Simulation summary

cubic ZnS, Re replacing Zn, on 1 of 16 sublattice sites | hybrid DFT (HSE06) | theoretical widest gap near the Fermi level: 1.443 eV | net spin moment of the cell: 1 μB | largest spin moment on one atom: 0.652 μB [experiment: undoped ZnS (cubic, F-43m): band gap 3.8 eV (single crystal)]
H3Sn2PCO3Cl2 in #2, As replacing P, on 1 of 4 sublattice sites | hybrid DFT (HSE06) | theoretical widest gap near the Fermi level: 4.262 eV | theoretical gap between filled and empty levels: 4.262 eV
TlCr5Se8 in #2, Ni replacing Cr (site 1 of 3), on 1 of 10 sublattice sites | HISS | theoretical widest gap near the Fermi level: 0.470 eV | theoretical gap between filled and empty levels: 0.206 eV | net spin moment of the cell: 28 μB | largest spin moment on one atom: 3.225 μB
Hf2Ti2S5Se3 in Pm, neutral S vacancy (site 4 of 5), 24-atom cell | HSE06+D3(BJ) | theoretical widest gap near the Fermi level: 0.821 eV | theoretical gap between filled and empty levels: 0.000 eV
Mg2CdZn3S6 in #8, Cl replacing S (next to 2 Cd and 2 Zn), on 1 of 12 sublattice sites | DFT-LDA | theoretical widest gap near the Fermi level: 1.600 eV | theoretical gap between filled and empty levels: 0.000 eV
Na2SnBr4 in #65 | hybrid DFT (HSE06) | theoretical widest gap near the Fermi level: 3.378 eV | theoretical gap between filled and empty levels: 3.378 eV
AlB2P3 in Pmm2 | r2SCANh | theoretical widest gap near the Fermi level: 1.206 eV | theoretical gap between filled and empty levels: 1.206 eV
PtNi3O6 in R3, neutral O vacancy (site 2 of 2), 40-atom cell | hybrid DFT (HSE06) | theoretical widest gap near the Fermi level: 1.166 eV | theoretical gap between filled and empty levels: 1.166 eV | net spin moment of the cell: 0.000 μB | largest spin moment on one atom: 1.727 μB
Zn4SeTe3 in P3m1, Al substituting for Zn (site 2 of 4), 6.25% Al | hybrid DFT (HSE06) | theoretical widest gap near the Fermi level: 1.150 eV | theoretical gap between filled and empty levels: 0.000 eV
andalusite (Al2SiO5) | revPBE0 | theoretical widest gap near the Fermi level: 7.748 eV | theoretical gap between filled and empty levels: 7.748 eV [experiment: band gap 9.2 eV (andalusite, 300 K, normal-incidence specular reflectance)]
gamma-Y2Si2O7, Ga replacing Si, on 1 of 8 sublattice sites | SCAN0 | theoretical widest gap near the Fermi level: 4.145 eV | theoretical gap between filled and empty levels: 3.373 eV | net spin moment of the cell: 1 μB | largest spin moment on one atom: 0.743 μB
NiRe2O8 in #164, Mo replacing Re, on 1 of 6 sublattice sites | hybrid DFT (HSE06) | theoretical widest gap near the Fermi level: 3.750 eV | theoretical gap between filled and empty levels: 0.932 eV | net spin moment of the cell: 7 μB | largest spin moment on one atom: 1.827 μB
In3GaAl3N7 in #8, Cd replacing In (site 1 of 3), on 1 of 6 sublattice sites | hybrid DFT (HSE06) | theoretical widest gap near the Fermi level: 1.081 eV | theoretical gap between filled and empty levels: 0.000 eV
Cd4Hg3Te7 in #8 | hybrid DFT (HSE06) | theoretical widest gap near the Fermi level: 0.610 eV | theoretical gap between filled and empty levels: 0.610 eV
CaAg2O4 in #88, Pd replacing Ag, on 1 of 8 sublattice sites | DD-RSH-CAM | theoretical widest gap near the Fermi level: 2.718 eV | theoretical gap between filled and empty levels: 2.718 eV | net spin moment of the cell: 1 μB | largest spin moment on one atom: 0.545 μB
ordered Mg0.5Cd0.5SnAs2 in #82, Au replacing Cd, on 1 of 8 sublattice sites | AK13 | theoretical widest gap near the Fermi level: 0.781 eV | theoretical gap between filled and empty levels: 0.000 eV